Calculated properties

Task: estimate the rev-vdW-DF2 result for interstitial oxygen just below the silicon-terminated (011) surface of PtSi (axis order b < a < c, 1.3 nm⁻² of O, most stable site (depth 2.37–4.73 Å)).
Answer: height h of O above the top atoms of the bare surface -5.15 angstrom, nearest-neighbor O–Si distance 1.67 angstrom and Bader charge on O -1.55 e

Q: What does DD-r2SCAN give for Ag on a lattice site in cubic diamond (carbon) (total magnetic moment 1 μB for q = +2 and 2 μB for q = +1) (remark: the spin is unsure)?
A: The double donor level (2+/+) above E$_{v}$ is 0.47 eV and the double donor level (2+/+) below E$_{c}$ is 5.12 eV.

Task: estimate the LAK on r2SCAN geometries result for an H atom (neighbours Zn at 1.58 Å (which has 3 O), Ga at 1.96 Å (3 O); nearest O at 2.41 and 2.70 Å) at an O vacancy holding one H (charge -1; as H on metal; the missing O was bonded to 2 Ga and 1 Zn; nearest metals Ga at 1.5 Å, Ga at 1.5 Å, Zn at 2.0 Å, Zn at 3.8 Å and In at 3.8 Å) in amorphous-phase InGaZnO$_{4}$ (remark: such values missed their lab check, which had only other elements; a learned potential made the glass; metals trap two of the electrons, and in HSE06 such forms are almost never as stable as charge +1).
Answer: C_Q (e²qQ/h) of ²H 0.060 MHz and quadrupolar asymmetry parameter η$_{Q}$ 0.33

Task: estimate the optB88-vdW//rev-vdW-DF2 result for the reaction Ir(C2H4)2(Cp)* → Ir(cyclo[CCHCHCHCH])(C2H4)2* + H* on Ir(211) precovered with 7.7 O per nm² (in-plane cell area 1.82 nm²) (remark: the same calculation in rev-vdW-DF2 missed its lab check on clean surfaces' barriers; any barrier to entering the layer is left out).
Answer: transition-state level on the energy profile, with the gas-phase reactant as zero -1.30 eV

Q: What does DD-r2SCAN give for the S–Bi complex (S$_{\mathrm{Ge}}$–Bi$_{\mathrm{Ge}}$) in germanium (lowest-energy configuration for each charge state)?
A: The charge-state +1 relaxation volume, Fermi level pinned to the valence band edge is 15.9 Å³, the trace of the relaxation volume tensor for q = +1, E$_{F}$ at the CBM is 23.7 Å³, the strain derivative of the defect formation energy, dE_f/dε, for biaxial tension in the (001) plane, q = +1, E$_{F}$ at the VBM is -96 meV/%, the strain sensitivity of the defect formation energy under [110] uniaxial tensile stress, signed minimum over orientations (q = +1, Fermi level at VBM) is -84 meV/% and the upper limit over orientations of the formation energy vs. tensile strain slope, uniaxial stress along [110], charge +1, Fermi energy at the valence band edge is -10 meV/%.

Q: What does HSE06 give for the N–Mg complex (N$_{\mathrm{O}}$–Mg$_{\mathrm{Al}}$) in α-alumina (charge 0, spin 1, about C1 symmetry, nucleus: Al with 5 O at 1.84 to 1.97 Å and 1 N at 1.91 Å, 1.91 Å from the atom with the most spin) (remark: the isotropic part lacks core polarization)?
A: The smallest-magnitude principal component of A(²⁷Al) is -17.2 MHz, the intermediate-magnitude principal component of A(²⁷Al) is -21.4 MHz and the largest-magnitude principal component of A(²⁷Al) is -21.4 MHz.

Q: What does r2SCAN give for nickel at the coincidence-lattice interface between Ru(0001) and the O-terminated (0001) face of α-quartz SiO$_{2}$ (0.82 nm² of interface per solute atom, surface cell ratio 13:4, relative rotation 13.9°, residual SiO$_{2}$ strain -0.9% / -0.9%) (remark: not checked against measurements; an idealized interface, with no sites tried inside the SiO2)?
A: The segregation energy at the preferred site with respect to the substitutional position in bulk Ru (negative = exothermic) is -0.81 eV.

Q: What does PBEsol on HSE06 geometries give for Si on C's site (charge +2; 2.6 Å into the 4H-SiC from the interface; nearest its centre are Si at 0.0 Å, C at 1.9 Å and C at 1.9 Å) in a stack of SiO$_{2}$/4H-SiC(11$\bar{2}$0) stack (remark: atoms' shifts narrowly missed their lab check; one small model of the interface; includes a wider rearrangement of the stack; atoms move off their sites)?
A: The defect-induced chemical shift of the carbon 1s binding energy (initial state, one atom, 3rd highest value among 3 environments at 1.9 Å from the defect centre) is -0.03 eV, the defect-induced C 1s XPS binding energy shift in the initial-state approximation for an atom located 1.9 Å from the center of the defect, ranked 2nd of the 3 types there in descending order of value is 0.60 eV, the defect-induced C 1s BE shift without final-state effects (one atom 1.9 Å from the defect center, maximum signed value of the 3 site types there) is 0.85 eV, the initial-state Si 2p XPS shift produced by the defect at a single atomic site 2.6 Å from its center is 0.62 eV, the change in Si 2p binding energy on introducing the defect (initial-state model, single atom, lower in value of 2 kinds of site 2.9 Å from the defect centre) is 0.36 eV and the defect-induced initial-state Si 2p binding-energy shift for one atom 2.9 Å from the defect center (higher-valued of 2 site types at that distance) is 0.61 eV.

Task: estimate the rev-vdW-DF2 result for the reaction CH2C(CH2)NCCH2* → CH2CNCCH2* + CH2* on Co/Si-terminated CoSi2(110) (remark: not checked against measurements).
Answer: reaction energy at infinite separation of the adsorbed species -0.09 eV

Q: What does r2SCAN on r2SCAN+rVV10 geometries give for a C atom (in C2H6InO; bonded to 3 H and In) of the adsorbed product of the step O-InMe2* + H2O2 → O-InMe(OMe)* + H2O (earlier: InMe3 binds at O-H and loses Me as CH4) on surface-hydroxylated bixbyite-structured In$_{2}$O$_{3}$(111) bearing 3.4 bridge-bonded OH per nm² (surface concentration Γ = 0.56 nm⁻²) (remark: the product may have lower forms)?
A: The net Bader charge of the carbon atom in the ground state is -0.35 e, the Bader charge on core-ionised C, counting the hole's positive charge is -1.19 e and the extra electrons in the adsorbate's Bader volumes with the core hole relative to the ground state (overestimate of charge transfer) is 0.20.

Task: estimate the rev-vdW-DF2 result for the reaction Ru(dmbd)(CO)3* + O* → Ru(dmbd)(CO)2* + CO2* on Ru(10-15) precovered with 5.9 O per nm² (1.69 nm² cell, dmbd: 2,3-dimethylbutadiene) (remark: this method missed its lab check on clean surfaces' barriers; the layer rearranges into a higher form than its reference, and a lower one may exist; the search may have missed a lower arrangement of the layer).
Answer: activation barrier with respect to the separately adsorbed reactants 1.15 eV

Q: What does r2SCAN+rVV10 give for an N atom (in C11H24HfN3; bonded to 2 C and Hf; N-C 1.45 Å, N-Hf 2.12 Å) of reacted HfCp(NMe2)3 (turned into C11H24HfN3 (with H from the slab, on O)) on (0001) surface of β-Si$_{3}$N$_{4}$ with OH and NH coverages of 6.0 and 6.0 nm⁻² (surface concentration Γ = 0.67 nm⁻²) (remark: the surface is metastable, as it has a lower form; other products may be lower)?
A: The height relative to the topmost heavy atom of the surface before adsorption is 4.1 angstrom.